Crystal	Symmetry	Functional	Volume [Å3/atom]
Tl₂Ag₂ZrTe₄	No. 21	r2SCAN+rVV10	32.2
PbSnS2	Cm	r2SCAN+rVV10	25.2
Fe₂VAl	No. 123	r2SCAN meta-GGA	11.3
La₃TlC	No. 221	r2SCAN meta-GGA	28.8
Ba8Mn13Pt3O40	P2/m	r2SCAN+U	13.1
Gd₃CTeBr₂	No. 98	r2SCAN+rVV10	25.7
SrPt₂Ge₂	No. 139	r2SCAN meta-GGA	20.2
Li4IrOsO7	P1	r2SCAN meta-GGA	9.9
LiMnGe₂O₆	No. 15	r2SCAN+U	10.7
YMgCo₃Si	No. 146	r2SCAN meta-GGA	14.7
Tl₂Cu₂O₃	No. 12	r2SCAN+rVV10	16.5
TiCoP	No. 62	GGA-PBE	12.2